Computed values

r2SCAN+rVV10//rev-vdW-DF2 run on CH2C(C)N on Si-terminated h-MoSi2(10-11) (remark: the same calculation in rev-vdW-DF2 missed its lab check) finished: formation energy taking CH4(g), NH3(g) and H2(g) as reference states = 4.05 eV